binary-encounter-Bethe (BEB) theory on Hartree-Fock orbitals with an ωB97M-V threshold predicts that gaseous SnH2(SiH3) (name: dihydrido(silyl)tin) (remark: not checked against measurements) has an electron-impact ionization rate coefficient (Maxwellian electrons, kT = 2 eV) of 6.2e-16 m³/s, an electron-impact ionization rate coefficient (Maxwellian electrons, kT = 3 eV) of 3.8e-15 m³/s, an electron-impact ionization rate coefficient (Maxwellian electrons, kT = 5 eV) of 2e-14 m³/s and an electron-impact ionization rate coefficient (Maxwellian electrons, kT = 10 eV) of 8.7e-14 m³/s.
binary-encounter-Bethe (BEB) theory on Hartree-Fock orbitals with an ωB97M-V threshold predicts that gaseous Sn(nBu)Cl3 (name: butyltrichlorotin) (remark: not checked against measurements) has an electron-impact ionization rate coefficient (Maxwellian electrons, kT = 2 eV) of 2.9e-16 m³/s, an electron-impact ionization rate coefficient (Maxwellian electrons, kT = 3 eV) of 3.1e-15 m³/s, an electron-impact ionization rate coefficient (Maxwellian electrons, kT = 5 eV) of 2.5e-14 m³/s and an electron-impact ionization rate coefficient (Maxwellian electrons, kT = 10 eV) of 1.4e-13 m³/s.